First-principles data

| formula | symmetry | theory | remark | result | measured |
|---|---|---|---|---|---|
| aluminium orthophosphate | Cmcm, orthorhombic | v2-sregTM | - | calculated band gap Eg 5.5 eV | AlPO4 (phase not stated): optical gap 8.1 eV |
| Ti3SSe3Te2 | P3m1, trigonal | rVV10 | - | lowest zone-center optical phonon frequency (negative if imaginary) 21.29 cm⁻¹ | - |
| GaAlCaSr | F-43m, cubic | LDA | - | lowest zone-center optical phonon frequency (negative if imaginary) 92.99 cm⁻¹ | - |
| InScS3 | P2_1/m, monoclinic | LDA | without LO-TO splitting | maximum zone-center phonon frequency (no LO-TO splitting) 389 cm⁻¹ | - |